DFT results

the BiAlO4 (1 0 0) surface [No. 65] (6.5 Å thick film) was studied in r²SCAN+D3(BJ)-ATM, where its conduction band minimum below the vacuum level equals 7.24 eV.